Compound; Symmetry; Method; Calculated band gap in the cell [eV]
GaTeCl; Pnnm; HSE06, with r2SCAN's spin-orbit correction; 2.87